DFT results

Q: What does evGW@r2SCAN give for W2CrSe4Te2 (P3m1, no. 156) (biaxially strained by -0.75% in the (0001) plane)?
A: The computed Eg^dir is 0.850 eV.